DFT results

Task: estimate the PBEsol + dilute-defect thermodynamics result for NbSi2 (space group P6222) (0.2 at.% excess Nb) (remark: the same calculation in r2SCAN missed its lab check on diffusion in compounds).
Answer: effective activation energy of Si vacancy diffusion along the c axis at 300 °C (formation + migration) 2.23 eV, Q_eff ∥ c (300 °C, Nb antisite-vacancy pair, formation + migration) 1.61 eV, apparent activation energy for diffusion parallel to c by the Nb interstitial mechanism at 300 °C, formation and migration energies combined 4.60 eV and apparent activation energy for diffusion parallel to c by the Si interstitial mechanism at 300 °C, formation and migration energies combined 4.98 eV